[r2SCAN+rVV10] glassy Ta2O5, reaction Ta-O + CH3OH → Ta-OCH3 + H-O of one molecule with one Ta-O bond, at one 1.9 Å bond picked for a low transition state, with the attacked Ta bonded to 6 O, and the leaving O to 2 Ta at an angle of 130° to the bond, in the product (remark: a learned potential made the glass; other bonds change too; the attacked bond doesn't fully break): Bader charge on the attacked Ta atom = 2.98 e, q_Bader(leaving O) = -1.26 e, net Bader charge on the reacting molecule's O = -1.21 e, Bader charge of the transferred hydrogen = 0.67 e